CH<sub>3</sub>CHCH<sub>2</sub>* on Ir(211) by detailed balance with unit sticking on RPBE//rev-vdW-DF2 (remark: the same calculation in rev-vdW-DF2 missed its lab check on binding energies) => log10 of the desorption rate constant in s⁻¹ (200 °C) 6.1, log10 of the desorption rate constant in s⁻¹ (300 °C) 8.1, log10 of the desorption rate constant in s⁻¹ (400 °C) 9.4
MoOBr<sub>2</sub> adsorbate on Mo<sub>5</sub>Si<sub>3</sub>(110), Si-terminated by detailed balance with unit sticking on RPBE//rev-vdW-DF2 (remark: the same calculation in rev-vdW-DF2 missed its lab check on binding energies) => log10 of the desorption rate constant in s⁻¹ (200 °C) -6.2, log10 of the desorption rate constant in s⁻¹ (300 °C) -1.7, log10 of the desorption rate constant in s⁻¹ (400 °C) 1.4
HiPr-amd adsorbed on Cu(111), HiPr-amd: N,N'-diisopropylacetamidine by detailed balance with unit sticking on r²SCAN+rVV10//rev-vdW-DF2 (remark: the same calculation in rev-vdW-DF2 missed its lab check on binding energies) => log10 of the desorption rate constant in s⁻¹ (200 °C) 4.6, log10 of the desorption rate constant in s⁻¹ (300 °C) 6.9, log10 of the desorption rate constant in s⁻¹ (400 °C) 8.6
atomic Cl adsorbate on the TaSi<sub>2</sub>(10-12) surface with Si termination by detailed balance with unit sticking on rev-vdW-DF2 (remark: this method missed its lab check on binding energies) => log10 of the desorption rate constant in s⁻¹ (200 °C) -23.7, log10 of the desorption rate constant in s⁻¹ (300 °C) -17.0, log10 of the desorption rate constant in s⁻¹ (400 °C) -12.3
Al(C2H5)2Cp adsorbed on Al/Sc-terminated Al3Sc(111) by detailed balance with unit sticking on r²SCAN+rVV10//rev-vdW-DF2 (remark: the same calculation in rev-vdW-DF2 missed its lab check on binding energies) => log10 of the desorption rate constant in s⁻¹ (200 °C) 1.7, log10 of the desorption rate constant in s⁻¹ (300 °C) 4.8, log10 of the desorption rate constant in s⁻¹ (400 °C) 7.0
Al(CH3)2Cl adsorbed on Al/Rh-terminated RhAl(110) by detailed balance with unit sticking on optB88-vdW//rev-vdW-DF2 (remark: the same calculation in rev-vdW-DF2 missed its lab check on binding energies) => log10 of the desorption rate constant in s⁻¹ (200 °C) 2.2, log10 of the desorption rate constant in s⁻¹ (300 °C) 5.0, log10 of the desorption rate constant in s⁻¹ (400 °C) 6.8
HBr adsorbed on Mo(321) by detailed balance with unit sticking on optB88-vdW//rev-vdW-DF2 (remark: the same calculation in rev-vdW-DF2 missed its lab check on binding energies) => log10 of the desorption rate constant in s⁻¹ (200 °C) 8.8, log10 of the desorption rate constant in s⁻¹ (300 °C) 9.8, log10 of the desorption rate constant in s⁻¹ (400 °C) 10.5
CH<sub>2</sub>CO on Si-terminated MnP-type RhSi(011), axes b < a < c by detailed balance with unit sticking on rev-vdW-DF2 (remark: this method missed its lab check on binding energies) => log10 of the desorption rate constant in s⁻¹ (200 °C) 1.0, log10 of the desorption rate constant in s⁻¹ (300 °C) 4.0, log10 of the desorption rate constant in s⁻¹ (400 °C) 6.1